{"formula": "aqueous Al(OH)2(H2O)-PH2 + HBr reaction (Al–P cleavage, AlP cluster model)", "case": "route starting with metal binding of the new group, in 1 M pre-associated etchant with 3 extra explicit solvent waters", "xc": "ωB97M-V/C-PCM//B3LYP-D4", "remark": "this method missed its lab check; the metal has fewer neighbors than in many solids, so may react far more easily than its film; the metal may hold too few waters; ωB97M-V's barriers on metals are below measured ones", "effective activation Gibbs energy at 25 °C (maximum rise above the lowest preceding minimum, reactants included) [kJ/mol]": 37.7, "log₁₀(k_TST/s⁻¹) per bond (25 °C, [preassociated etchant] = 1 M)": 6.2}
{"formula": "outward migration of carbon at Mo(111)", "case": "C_sub → C_ads at 1.9 atoms nm⁻², minimum-energy sites, subsurface site taken within the first 2.15 Å", "xc": "r²SCAN+rVV10 on rescaled rev-vdW-DF2 geometries", "remark": "the same calculation in rev-vdW-DF2 missed its lab check", "energy barrier for the entire pathway, neglecting zero-point vibrational energy [eV]": 1.53}
{"formula": "CuAu-I ordered InGaAs2", "sg": "P-4m2", "case": "Sb on Ga's site, an ordered alloy, in its lowest form at each charge", "xc": "DD-r²SCAN", "remark": "not checked against measurements", "(+2/+1) double donor level above the valence band [eV]": 0.44, "linear pressure coefficient of ε(+2/+1) − E_VBM [meV/GPa]": 10, "linear pressure coefficient of E_CBM − ε(+2/+1) [meV/GPa]": 89}
{"formula": "bare W(110)", "case": "surface W atom (bonded to 10 W, and to C and O of the adsorbate; 0.1 Å above the adsorbate-free surface's top heavy atom; one of 6 alike) beside the adsorbed product of the step CCTBA → CO* + C11H10Co2O5* (CCTBA dissociates at its Co-C bond), coverage 0.88 per nm²", "xc": "r²SCAN on r²SCAN+rVV10 geometries", "remark": "the product may have lower forms", "initial-state Bader charge of W (no core hole) [e]": 0.38, "final-state partial charge on W from Bader analysis, including the charge of the core hole [e]": -0.19, "CLS_max − CLS_min for W 4f7/2 over like atoms (initial state) [eV]": 0.30}